Formula; Case; Theory; Result
aqueous [Ni(OH)2(H2O)4] complex; octahedral, spin multiplicity 3; ωB97M-V/SMD//B3LYP-D4 with no outer waters; "intrinsic atomic orbital charge on Ni 1.38 e; mean intrinsic atomic orbital charge per water ligand 0.05 e; mean intrinsic atomic orbital charge per hydroxide ligand -0.79 e; intrinsic atomic orbital charge on the most positive H 0.428 e; spin population on Ni 1.78"
aqueous [Ni(CH2N5)(OH)(H2O)4] complex; "octahedral, triplet, ligand bound by 1 ring N; ligand, in any protonation state: 5-aminotetrazolate"; ωB97M-V/SMD//B3LYP-D4 with no outer waters; "intrinsic atomic orbital charge on Ni 1.37 e; intrinsic atomic orbital charge on the 5-aminotetrazolate ligand -0.78 e; mean intrinsic atomic orbital charge per water ligand 0.06 e; intrinsic atomic orbital charge on the hydroxide ligand -0.81 e; intrinsic atomic orbital charge on the most positive H 0.427 e; spin population on Ni 1.77"
aqueous [Ni(HO2)(OH)(H2O)4] complex; "octahedral, triplet, ligand bound by 1 O, protonated at O; ligand, in any protonation state: peroxide"; ωB97M-V/SMD//B3LYP-D4 with no outer waters; "intrinsic atomic orbital charge on Ni 1.36 e; intrinsic atomic orbital charge on the HO2 ligand -0.91 e; intrinsic atomic orbital charge on the hydroxide ligand -0.73 e; mean intrinsic atomic orbital charge per water ligand 0.07 e; intrinsic atomic orbital charge on the most positive H 0.430 e; spin population on Ni 1.75"
aqueous [Ni(C2H2O2S)(H2O)4] complex; "octahedral, triplet, ligand bound by 1 carboxyl O and 1 thiol S; ligand, in any protonation state: thioglycolate"; ωB97M-V/SMD//B3LYP-D4 with no outer waters; "intrinsic atomic orbital charge on Ni 1.30 e; intrinsic atomic orbital charge on the thioglycolate ligand -1.59 e; mean intrinsic atomic orbital charge per water ligand 0.07 e; intrinsic atomic orbital charge on the most positive H 0.430 e; spin population on Ni 1.73"
[Ni(C5H10NO2S)(H2O)3]⁺(aq); "octahedral, triplet, ligand bound by 1 amine N, 1 carboxyl O and 1 thioether S; ligand, in any protonation state: L-methioninate"; ωB97M-V/SMD//B3LYP-D4 with no outer waters; "intrinsic atomic orbital charge on Ni 1.31 e; intrinsic atomic orbital charge on the L-methioninate ligand -0.56 e; mean intrinsic atomic orbital charge per water ligand 0.09 e; intrinsic atomic orbital charge on the most positive H 0.433 e; spin population on Ni 1.72"
aqueous [Ni(NH2OH)3(H2O)3]²⁺; "octahedral, triplet, ligand bound by 3 amine N, protonated at O on N ×3; ligand, in any protonation state: hydroxylamine"; ωB97M-V/SMD//B3LYP-D4 with no outer waters; "intrinsic atomic orbital charge on Ni 1.35 e; mean intrinsic atomic orbital charge per NH2OH ligand 0.14 e; mean intrinsic atomic orbital charge per water ligand 0.08 e; intrinsic atomic orbital charge on the most positive H 0.432 e; spin population on Ni 1.72"
aqueous [NiF2(H2O)4]; octahedral, triplet; ωB97M-V/SMD//B3LYP-D4 with no outer waters; "intrinsic atomic orbital charge on Ni 1.42 e; mean intrinsic atomic orbital charge per F ligand -0.86 e; mean intrinsic atomic orbital charge per water ligand 0.07 e; intrinsic atomic orbital charge on the most positive H 0.429 e; spin population on Ni 1.79"
aqueous [Ni(H2PO4)2(H2O)4] complex; "octahedral, triplet, ligand bound by 2 phosphoryl O, protonated at phosphoryl O ×4; ligand, in any protonation state: phosphate"; ωB97M-V/SMD//B3LYP-D4 with no outer waters; "intrinsic atomic orbital charge on Ni 1.40 e; mean intrinsic atomic orbital charge per H2PO4 ligand -0.82 e; mean intrinsic atomic orbital charge per water ligand 0.06 e; intrinsic atomic orbital charge on the most positive H 0.439 e; spin population on Ni 1.78"
aqueous-phase [Ni(C6H5N3)(H2O)5]2+; "octahedral, triplet, ligand bound by 1 ring N, protonated at ring N; ligand, in any protonation state: benzotriazole"; ωB97M-V/SMD//B3LYP-D4 with no outer waters; "intrinsic atomic orbital charge on Ni 1.39 e; intrinsic atomic orbital charge on the benzotriazole ligand 0.14 e; mean intrinsic atomic orbital charge per water ligand 0.09 e; intrinsic atomic orbital charge on the most positive H 0.435 e; spin population on Ni 1.77"
aqueous-phase [Ni(C6H4O2)(OH)(H2O)3]−; "octahedral, triplet, ligand bound by 2 phenolic O; ligand, in any protonation state: catecholate"; ωB97M-V/SMD//B3LYP-D4 with no outer waters; "intrinsic atomic orbital charge on Ni 1.36 e; intrinsic atomic orbital charge on the catecholate ligand -1.71 e; mean intrinsic atomic orbital charge per water ligand 0.03 e; intrinsic atomic orbital charge on the hydroxide ligand -0.75 e; intrinsic atomic orbital charge on the most positive H 0.427 e; spin population on Ni 1.76"
[Ni(C6H4N3)(H2O)5]⁺(aq); "octahedral, triplet, ligand bound by 1 ring N; ligand, in any protonation state: benzotriazole"; ωB97M-V/SMD//B3LYP-D4 with no outer waters; "intrinsic atomic orbital charge on Ni 1.38 e; intrinsic atomic orbital charge on the benzotriazole ligand -0.76 e; mean intrinsic atomic orbital charge per water ligand 0.07 e; intrinsic atomic orbital charge on the most positive H 0.433 e; spin population on Ni 1.77"
aqueous [Ni(C2H2N3)(H2O)5]⁺; "octahedral, triplet, ligand bound by 1 ring N; ligand, in any protonation state: 1,2,4-triazole"; ωB97M-V/SMD//B3LYP-D4 with no outer waters; "intrinsic atomic orbital charge on Ni 1.38 e; intrinsic atomic orbital charge on the 1,2,4-triazole ligand -0.75 e; mean intrinsic atomic orbital charge per water ligand 0.07 e; intrinsic atomic orbital charge on the most positive H 0.434 e; spin population on Ni 1.76"